Calculations on cubic Si(110) with a tetragonal AuBr(001) overlayer, coincidence cell 2 with r2SCAN+rVV10 yield a W_sep of 0.378 J m⁻², a minimum interfacial distance of 2.27 Å and an interface dipole of 0.357 eV.
Calculations on orthorhombic CaZrO3(100) with a cubic KMgH3(110) overlayer with r2SCAN+rVV10 yield a W_sep of 2.01 J m⁻², a minimum interfacial distance of 2.01 Å and an interface dipole of 0.261 eV.